Compound  Symmetry  Case  Method  Remark  Result
wet-etch step in which HF in water breaks the Al-N bond of the AlN cluster model Al(OH)2(H2O)-NHAl(OH)2(H2O)  -  3 additional explicit waters, etchant concentration 1 mol/L, via initial coordination of the entering group to the metal  LC-ωPBE-D3(BJ)/SMD//B3LYP-D4  this method missed its lab check; the metal has fewer neighbors than in many solids, so may react far more easily than its film; the metal may hold too few waters; ωB97M-V's barriers on metals are below measured ones; forms with a further bridge, which can be much lower, were left out  Gibbs free energy of activation ΔG‡ at 25 °C for the greatest climb from the reactants or any previously reached minimum 52.1 kJ mol⁻¹; log10(k_Eyring/s⁻¹) per bond at 25 °C with 1 mol/L etchant 3.7
bare tetragonal SrTiO3(001), SrO-ended  -  etch step CH2F2(g) → CH2F (on 1 O and 1 Sr) + F (on 2 Sr) (CH2F2 breaking its C-F bond), 1.21 nm² cell  r2SCAN+rVV10  -  ΔZPE of activation from the adsorbed state -0.07 eV; zero-point vibrational energy correction to the TS energy, with separated reactants as the zero of energy -0.04 eV; zero-point energy correction to the pre-reaction adsorption energy 0.03 eV; ZPVE correction to ΔE_rxn (product relative to separated reactants) 0.01 eV
gaseous BCl2(OiPr)  -  name: dichloro(isopropoxy)borane  ωB97X-D3(BJ)  -  ZPE correction 2.905 eV
the reaction MoBr4* + SiI3* → MoBr3* + SiBrI3* on Si-terminated Mo3Si(110)  -  -  rev-vdW-DF2  this method missed its lab check  activation energy relative to the separately adsorbed reactants 1.05 eV
gas-phase unimolecular decomposition of the SnH3(OH) cation to SnH2(OH) + H⁺  -  -  ωB97M-V//ωB97X-D3(BJ)  not checked against measurements  D(0 K) 6.36 eV
anatase-type TiO2 with Ti-site co-doping by 1 Y and 1 Ta per 16 formula units  -  lowest-energy config. found, stress σ = 0, s.g. P1, ideal anatase axes a ≤ b  r2SCAN+rVV10  this method missed its lab check; the cell is polar, so this may be a frozen ferroelectric's response  soft-mode frequency (E ∥ a) 248 1/cm; soft phonon frequency for polarization along b 243 1/cm; soft phonon frequency for polarization along c 315 1/cm; proportion of the ionic dielectric response along a arising from the soft phonon 0.43; fraction of the b-axis ionic permittivity due to the soft mode 0.38; soft-mode share of the c-axis lattice permittivity 0.20
wurtzite beryllium oxide  -  Si_Be center  r2SCAN with HSE06 band edges  -  ZPL energy for hole capture by the 0 charge state 6.44 eV; relaxation energy for hole capture in charge state 0 2.12 eV; average phonon energy for hole capture in charge state 0 102 meV; lower bound on the HR factor for hole capture at charge 0 20.8; classical hole capture barrier (q = 0) 2.20 eV; emission linewidth at room temperature for hole capture by the 0 charge state 1.12 eV
fcc Ir  Fm-3m  r2SCAN structure  HSE06 + Boltzmann transport with a constant relaxation time  the same calculation in r2SCAN missed its lab check on Hall coefficients for a constant mean free path; the mean Hall coefficient's sign depends on the scattering that is assumed  ordinary RH at 295 K (low-field limit, negative if electron-like) 0.276 ×10⁻¹⁰ m³/C
NHN_ads on molybdenum (110)  -  -  r2SCAN+rVV10//rev-vdW-DF2  the same calculation in rev-vdW-DF2 missed its lab check  formation energy referenced to gas-phase NH3 and H2 -0.16 eV
the reaction Rh(acac)(CO)2* → Rh(CH3C(O)CHC(CH2)O)(CO)2* + H* on Rh(111) precovered with 5.1 H per nm²  -  1.57 nm² cell, acac: acetylacetonate  r2SCAN+rVV10//rev-vdW-DF2  the same calculation in rev-vdW-DF2 missed its lab check on clean surfaces' barriers; the slab's lower magnetic state isn't used  activation barrier relative to the adsorbed reactant 0.29 eV; transition-state energy relative to the gas-phase reactant -3.53 eV; transition-state destabilization relative to the clean surface, both energies referenced to the gas (positive = less stable) 0.09 eV
amorphous indium gallium zinc oxide with an atomic ratio of In:Ga:Zn = 1:3:2  -  Ga atom (bonded to 4 O; 2.78 Å from the defect) at an O vacancy holding one H (charge +1; as H on metal; the missing O was bonded to 1 In and 3 Ga; nearest metals Ga at 1.6 Å, Ga at 2.3 Å, In at 2.4 Å, Ga at 2.5 Å and Ga at 3.1 Å)  HSE06 on r2SCAN geometries  such values missed their lab check; a learned potential made the glass  ⁷¹Ga quadrupolar coupling constant C_Q 14.7 MHz
HfO2 with the monoclinic P21/c structure and dual cation substitution by Y (6.25%) and Ta (6.25%)  -  zero stress, one Hf28Y2Ta2O64 special quasirandom structure (SQS)  r²SCAN  not checked against measurements  mean electronic dielectric constant 4.57